First-principles data

the sodium niobium telluride NaNbTe2 (space group P63/mmc) was studied in r²SCAN+rVV10, where its Bader volume averaged over Na sites equals 9.6 Å3, its Bader volume averaged over Nb sites equals 16.8 Å3 and its Bader volume averaged over Te sites equals 36.9 Å3.
Sc4AgInAl2 intermetallic (space group R-3m) was studied in r2SCAN meta-GGA, where its Bader volume averaged over Sc sites equals 12.7 Å3, its Bader volume averaged over Ag sites equals 27.1 Å3, its Bader volume averaged over In sites equals 30.4 Å3 and its Bader volume averaged over Al sites equals 27.4 Å3.
the scandium hafnium iridium silicide ScHfIr4Si2 (space group Amm2) was studied in r2SCAN meta-GGA, where its Bader volume averaged over Sc sites equals 9.8 Å3, its Bader volume averaged over Hf sites equals 12.3 Å3, its Bader volume averaged over Ir sites equals 20.3 Å3 and its Bader volume averaged over Si sites equals 9.6 Å3.
ScPdAuGa intermetallic (space group F-43m) was studied in r2SCAN meta-GGA, where its Bader volume averaged over Sc sites equals 10.1 Å3, its Bader volume averaged over Pd sites equals 19.7 Å3, its Bader volume averaged over Au sites equals 22.6 Å3 and its Bader volume averaged over Ga sites equals 14.6 Å3.
Within r²SCAN+rVV10, the praseodymium ytterbium selenide PrYbSe3 (space group Cmcm) is found to have a Bader volume averaged over Pr sites of 20.4 Å3, a Bader volume averaged over Yb sites of 15.1 Å3 and a Bader volume averaged over Se sites of 32.2 Å3.
the strontium silver selenide SrAg5Se4 (space group Immm) was studied in r2SCAN meta-GGA, where its Bader volume averaged over Ag sites equals 22.1 Å3, its Bader volume averaged over Sr sites equals 18.7 Å3 and its Bader volume averaged over Se sites equals 28.1 Å3.
ScPt2Sn intermetallic (space group Pmmn) was studied in r2SCAN meta-GGA, where its Bader volume averaged over Sc sites equals 9.9 Å3, its Bader volume averaged over Pt sites equals 21.6 Å3 and its Bader volume averaged over Sn sites equals 17.1 Å3.
Within r2SCAN meta-GGA, FePdCu intermetallic (space group P21/m) is found to have a Bader volume averaged over Fe sites of 11.1 Å3, a Bader volume averaged over Pd sites of 16.1 Å3 and a Bader volume averaged over Cu sites of 11.8 Å3.
Within r2SCAN meta-GGA, the potassium gallium hydride KGaH2 (space group Pnma) is found to have a Bader volume averaged over K sites of 22.1 Å3, a Bader volume averaged over Ga sites of 21.2 Å3 and a Bader volume averaged over H sites of 13.9 Å3.
Sc3RhGaAl2Si2 (space group Amm2) was studied in r2SCAN meta-GGA, where its Bader volume averaged over Sc sites equals 11.3 Å3, its Bader volume averaged over Rh sites equals 28.9 Å3, its Bader volume averaged over Ga sites equals 17.1 Å3, its Bader volume averaged over Al sites equals 8.7 Å3 and its Bader volume averaged over Si sites equals 27.2 Å3.
HfPdCu4 (space group F-43m) was studied in r2SCAN meta-GGA, where its Bader volume averaged over Hf sites equals 13.2 Å3, its Bader volume averaged over Pd sites equals 17.9 Å3 and its Bader volume averaged over Cu sites equals 12.2 Å3.
Within r2SCAN meta-GGA, the platinum indium antimonide Pt7InSb2 (space group I4/mmm) is found to have a Bader volume averaged over Pt sites of 19.2 Å3, a Bader volume averaged over In sites of 12.8 Å3 and a Bader volume averaged over Sb sites of 16.6 Å3.
Within r2SCAN meta-GGA, the strontium lead hafnium oxide Sr2PbHfO6 (space group P21/c) is found to have a Bader volume averaged over Sr sites of 16.4 Å3, a Bader volume averaged over Pb sites of 13.3 Å3, a Bader volume averaged over Hf sites of 9.8 Å3 and a Bader volume averaged over O sites of 14.2 Å3.
Within r2SCAN meta-GGA, CaAcZn2 intermetallic (space group Fm-3m) is found to have a Bader volume averaged over Ca sites of 15.8 Å3, a Bader volume averaged over Ac sites of 30.0 Å3 and a Bader volume averaged over Zn sites of 31.9 Å3.
Within r2SCAN meta-GGA, Ni4AgIn intermetallic (space group F-43m) is found to have a Bader volume averaged over Ni sites of 11.9 Å3, a Bader volume averaged over Ag sites of 15.9 Å3 and a Bader volume averaged over In sites of 15.3 Å3.
Mg5PtAu4 intermetallic (space group P4/mmm) was studied in r2SCAN meta-GGA, where its Bader volume averaged over Mg sites equals 5.5 Å3, its Bader volume averaged over Pt sites equals 27.9 Å3 and its Bader volume averaged over Au sites equals 28.8 Å3.
the sodium calcium plutonium fluoride NaCa2PuF8 (space group I4/mmm) was studied in r²SCAN+U, where its Bader volume averaged over Na sites equals 8.2 Å3, its Bader volume averaged over Ca sites equals 11.4 Å3, its Bader volume averaged over Pu sites equals 17.7 Å3 and its Bader volume averaged over F sites equals 14.7 Å3.
Within r2SCAN meta-GGA, Rh3PtIn4 intermetallic (space group I4/mmm) is found to have a Bader volume averaged over Rh sites of 18.1 Å3, a Bader volume averaged over Pt sites of 20.5 Å3 and a Bader volume averaged over In sites of 14.8 Å3.
C12H12ClNO5 (space group P21) was studied in r²SCAN+rVV10, where its Bader volume averaged over C sites equals 8.6 Å3, its Bader volume averaged over H sites equals 5.7 Å3, its Bader volume averaged over O sites equals 15.9 Å3, its Bader volume averaged over N sites equals 13.8 Å3 and its Bader volume averaged over Cl sites equals 30.9 Å3.
Within r2SCAN meta-GGA, dipotassium fluorophosphate (space group Pnma) is found to have a Bader volume averaged over K sites of 19.5 Å3, a Bader volume averaged over P sites of 3.0 Å3, a Bader volume averaged over O sites of 18.4 Å3 and a Bader volume averaged over F sites of 15.8 Å3.
Within r2SCAN meta-GGA, CaMgAu6 (space group P4/mmm) is found to have a Bader volume averaged over Ca sites of 11.7 Å3, a Bader volume averaged over Mg sites of 5.7 Å3 and a Bader volume averaged over Au sites of 21.7 Å3.
the potassium palladium platinum oxide K2PdPtO4 (space group Amm2) was studied in r2SCAN meta-GGA, where its Bader volume averaged over K sites equals 20.2 Å3, its Bader volume averaged over Pd sites equals 21.1 Å3, its Bader volume averaged over Pt sites equals 22.5 Å3 and its Bader volume averaged over O sites equals 15.9 Å3.
La5Ge2Bi (space group I4/mcm) was studied in r2SCAN meta-GGA, where its Bader volume averaged over La sites equals 28.2 Å3, its Bader volume averaged over Ge sites equals 33.4 Å3 and its Bader volume averaged over Bi sites equals 46.9 Å3.
Within r2SCAN meta-GGA, the cerium holmium sulfide CeHo3S6 (space group P21/m) is found to have a Bader volume averaged over Ce sites of 19.9 Å3, a Bader volume averaged over Ho sites of 15.3 Å3 and a Bader volume averaged over S sites of 28.2 Å3.
Ca3RhZn8 intermetallic (space group R3m) was studied in r2SCAN meta-GGA, where its Bader volume averaged over Ca sites equals 13.5 Å3, its Bader volume averaged over Rh sites equals 23.3 Å3 and its Bader volume averaged over Zn sites equals 18.3 Å3.
Within r2SCAN meta-GGA, ScNiPtSn (space group F-43m) is found to have a Bader volume averaged over Sc sites of 10.1 Å3, a Bader volume averaged over Ni sites of 14.9 Å3, a Bader volume averaged over Pt sites of 22.8 Å3 and a Bader volume averaged over Sn sites of 18.1 Å3.
Within r2SCAN meta-GGA, Sr2Au6InGa intermetallic (space group C2/m) is found to have a Bader volume averaged over Sr sites of 20.2 Å3, a Bader volume averaged over Au sites of 27.3 Å3, a Bader volume averaged over In sites of 21.5 Å3 and a Bader volume averaged over Ga sites of 15.6 Å3.
lanthanum vanadium trioxide (space group P21/c) was studied in r²SCAN+U, where its Bader volume averaged over La sites equals 17.4 Å3, its Bader volume averaged over V sites equals 7.6 Å3 and its Bader volume averaged over O sites equals 11.9 Å3.
caesium selenocyanate (space group Pnma) was studied in r²SCAN+rVV10, where its Bader volume averaged over Cs sites equals 37.7 Å3, its Bader volume averaged over C sites equals 11.3 Å3, its Bader volume averaged over N sites equals 20.9 Å3 and its Bader volume averaged over Se sites equals 38.1 Å3.
Within r2SCAN meta-GGA, Li8N2Te (space group I41md) is found to have a Bader volume averaged over Li sites of 3.4 Å3, a Bader volume averaged over N sites of 25.6 Å3 and a Bader volume averaged over Te sites of 52.3 Å3.
Within r2SCAN meta-GGA, the calcium copper oxide CaCu6O8 (space group Fm-3m) is found to have a Bader volume averaged over Ca sites of 10.0 Å3, a Bader volume averaged over Cu sites of 13.9 Å3 and a Bader volume averaged over O sites of 11.8 Å3.
Within r²SCAN+rVV10, C28H12F2I2N4S12 (space group P-1) is found to have a Bader volume averaged over C sites of 9.8 Å3, a Bader volume averaged over H sites of 5.8 Å3, a Bader volume averaged over N sites of 22.1 Å3, a Bader volume averaged over S sites of 24.4 Å3, a Bader volume averaged over I sites of 40.1 Å3 and a Bader volume averaged over F sites of 14.7 Å3.